DFT results

Q: What does HSE06, on the structure from r²SCAN+rVV10, of the electrons alone, at long wavelengths give for monoclinic Ba₂ZnO₂I₂ (C2/m)?
A: The birefringence Δn calculated with HSE06 is 0.078 and the HSE06 refractive index is 1.977.

Q: What does HSE06, on the structure from r²SCAN, of the electrons alone, at long wavelengths give for orthorhombic CdTeO₃ (Pnma)?
A: The birefringence Δn calculated with HSE06 is 0.114 and the HSE06 refractive index is 2.067.

Task: estimate the HSE06, on the structure from r²SCAN, of the electrons alone, at long wavelengths result for monoclinic KPt₃(CN)₇ (C2).
Answer: birefringence Δn calculated with HSE06 0.456 and HSE06 refractive index 1.742

Q: What does HSE06, on the structure from r²SCAN, of the electrons alone, at long wavelengths give for rhombohedral Y₂CO (R3̄m)?
A: The birefringence Δn calculated with HSE06 is 0.805 and the HSE06 refractive index is 3.382.

Task: estimate the HSE06, on the structure from r²SCAN+rVV10, of the electrons alone, at long wavelengths result for Sr2ZnO2I2 (C2/m).
Answer: birefringence Δn calculated with HSE06 0.081 and HSE06 refractive index 1.984

Task: estimate the HSE06, on the structure from r²SCAN+rVV10, of the electrons alone, at long wavelengths result for tetragonal ordered In₀.₅Al₀.₅Sb (P4̄m2).
Answer: birefringence Δn calculated with HSE06 0.003 and HSE06 refractive index 3.380

Q: What does HSE06, on the structure from r²SCAN, of the electrons alone, at long wavelengths give for tetragonal ordered LiBeSb₀.₅As₀.₅ (P4̄m2)?
A: The birefringence Δn calculated with HSE06 is 0.004 and the HSE06 refractive index is 3.218.

Q: What does HSE06, on the structure from r²SCAN, of the electrons alone, at long wavelengths give for rhombohedral PbCd(CO₃)₂ (R3̄)?
A: The birefringence Δn calculated with HSE06 is 0.214 and the HSE06 refractive index is 1.808.

Task: estimate the HSE06, on the structure from r²SCAN+rVV10, of the electrons alone, at long wavelengths result for hexagonal CsZnSb (P6̄m2).
Answer: birefringence Δn calculated with HSE06 0.962 and HSE06 refractive index 2.882

Q: What does HSE06, on the structure from r²SCAN, of the electrons alone, at long wavelengths give for Ca(SCN)2 (Pm)?
A: The birefringence Δn calculated with HSE06 is 0.498 and the HSE06 refractive index is 1.786.

Task: estimate the HSE06, on the structure from r²SCAN, of the electrons alone, at long wavelengths result for orthorhombic NaGa(SeO₃)₂ (Pnma).
Answer: birefringence Δn calculated with HSE06 0.100 and HSE06 refractive index 1.791

Task: estimate the HSE06, on the structure from r²SCAN, of the electrons alone, at long wavelengths result for orthorhombic KLiZn(N₃)₄ (I222).
Answer: birefringence Δn calculated with HSE06 0.413 and HSE06 refractive index 1.494